Calculated properties

According to r²SCAN, Zr on β-Ga2O3(-201) has an interfacial energy of -5.60 J/m2.
At the r²SCAN level, the TaMoN/3C-SiC (001) metal-semiconductor junction shows an interfacial energy of 0.05 J/m2.
According to r²SCAN, Pt3Te4 on GaN(0001) has an interfacial energy of 1.46 J/m2.
According to r²SCAN, the NiSi$_{2}$/Si (001) metal-semiconductor junction, with Sr segregated at the interface has an interfacial energy of 0.43 J/m2.